DFT results

formula; case; method; remark; ¹⁷O quadrupole coupling C_Q (eQV_zz/h) [MHz]
amorphous In-Ga mixed oxide with a molar In-to-Ga ratio of 1:5; "O atom (bonded to 3 Ga; 3.48 Å from the defect) (the higher in coupling of 2 such) at an O vacancy (charge +2; the missing O was bonded to 3 Ga; nearest metals Ga at 2.2 Å, Ga at 2.6 Å, Ga at 2.9 Å, Ga at 3.1 Å and Ga at 3.1 Å)"; LAK on r2SCAN geometries; "such values missed their lab check; a learned potential made the glass"; 6.07